Computed values

- c-boron nitride, (H_i–H_i) defect complex, charge 0, atom: B with 4 N at 1.54 to 1.61 Å, 1.6 Å from the defect: HSE06 ΔSCF on r2SCAN geometries (remark: such values missed their lab check, which had only other elements) core-level B 1s binding-energy shift (relative to the perfect crystal) 0.28 eV